First-principles data

[HSE] Ti2NiAl9 (P-1) (remark: doubtful: the cell and its end members may not have kept one structure): energy of mixing ΔE_mix (reference states: NiAl3 and TiAl3, both in space group C2/m) = 104.0 meV atom⁻¹
[MEAM (force field)] TiNi2Al9 (P-1) (remark: doubtful: the cell and its end members may not have kept one structure): energy of mixing ΔE_mix (reference states: NiAl3 and TiAl3, both in space group C2/m) = 13.36 meV atom⁻¹